| Formula | Space group | System | Method | Remark | WF [eV] |
|---|---|---|---|---|---|
| Zr4Ru(100) | No. 87 | 11.7 Å thick | rev-vdW-DF2 | - | 3.80 |
| Co3Al2B2(100) | No. 65 | 5.8 Å thick | BEEF-vdW | doubtful: the cells may differ in a second way, such as a distortion that only some of them made, so their differences needn't come from the stated change | 4.65 |